Calculated properties

* monoclinic CdTi5 (P2/m, monoclinic): PET-OMat-S (machine-learned potential) highest Gamma-point phonon wavenumber of the calculated cell 241.7 cm^-1
* tetragonal Ga2AgAsS2 (I-4m2, tetragonal): PBEsol highest Gamma-point phonon wavenumber of the calculated cell 337.9 cm^-1
* HfSnO4 (Cmmm), 1 + 1 superlattice: PBEsol highest Gamma-point phonon wavenumber of the calculated cell 761.6 cm^-1
* RaMg2Se3 (Immm): PBEsol highest Gamma-point phonon wavenumber of the calculated cell 284.1 cm^-1
* tetragonal Ti2SrBaN4 (I-4, tetragonal): r2SCAN highest Gamma-point phonon wavenumber of the calculated cell 841.3 cm^-1, energy relative to the composition-weighted average of BaTiN2 and SrTiN2 in their I-42d forms 14.38 meV atom⁻¹
* MnPtF6 (R-3), +1% uniaxial strain along [11-20]: PBEsol highest Gamma-point phonon wavenumber of the calculated cell 545.6 cm^-1, largest single-site spin moment (m_max) 3.910 Bohr magnetons, strain energy Es 0.116 meV atom⁻¹, uniaxial tensile stress (negative in compression) 0.257 GPa
* SnGe3C4 (Amm2): SOGGA11 highest Gamma-point phonon wavenumber of the calculated cell 792.1 cm^-1, energy relative to the composition-weighted average of GeC and SnC in their P42/mnm forms 48.53 meV atom⁻¹
* cubic Hg3CdSe4 (Pm-3m, cubic): SevenNet-0 (machine-learned potential) highest Gamma-point phonon wavenumber of the calculated cell 145.8 cm^-1
* CsRbKIrBr6 (F-43m): PBE0-1/3 highest Gamma-point phonon wavenumber of the calculated cell 226.9 cm^-1
* monoclinic CoAuNa2O4 (Cm, monoclinic), (100) biaxial strain, ε = +1.5%: CHGNet 0.3.0+D3(BJ) (machine-learned potential) (remark: doubtful: it relaxed to a cell whose proportions differ from the given one's by over 8%) highest Gamma-point phonon wavenumber of the calculated cell 525.2 cm^-1, strain energy Es 1.500 meV atom⁻¹, ⟨σ∥⟩ (tension positive) 1.193 GPa
* YZrCo3Al (R3m): PET-OMat-S (machine-learned potential) highest Gamma-point phonon wavenumber of the calculated cell 401.0 cm^-1, energy relative to the composition-weighted average of Zr2Co3Al and Y2Co3Al in their R-3m forms 23.73 meV atom⁻¹
* monoclinic Zn2PdLa2 (C2/m, monoclinic): PET-OMAD-S (machine-learned potential) highest Gamma-point phonon wavenumber of the calculated cell 252.2 cm^-1